Calculated properties

chalcopyrite As2SiZn in No. 122 was studied in DD-RSH-CAM, where its theoretical band gap equals 1.73 eV. In experiments on As2SiZn (I-42d), the band gap is 1.74 eV.
A (100)-oriented surface of tetragonal sodium actinium lead sulfide (NaAcPb2S4) in No. 139 (11.8-Å-thick slab) was studied in HSEsol, where its theoretical band gap equals 2.23 eV.
A (001) film of Sc3Zr2Co2 intermetallic (~15 Å thick, indexed on the ordered crystal's axes, outermost Sc replaced by Lu) was studied in LDA+SOC, where its theoretical band gap equals 0.00 eV.
A (010)-oriented surface of orthorhombic KAu3Sn3 intermetallic in No. 59 (11.5-Å-thick slab) was studied in HSE06, where its theoretical band gap equals 0.00 eV.